| crystal | space group | method | remark | result |
|---|---|---|---|---|
| Ta2TiGeC2 | #194 | the RPA on formation and cohesion (on r²SCAN's orbitals) | from hcp Ti | RPA-calculated E_form -0.70 eV per atom |
| NbS | #187 | the RPA on formation and cohesion (on r²SCAN's orbitals) | - | RPA-calculated E_form -1.05 eV per atom; RPA cohesive energy 5.90 eV per atom |
| Co2ErB2 | #139 | the RPA on formation and cohesion (on r²SCAN's orbitals) | from ferromagnetic hcp Co | RPA-calculated E_form -0.53 eV per atom |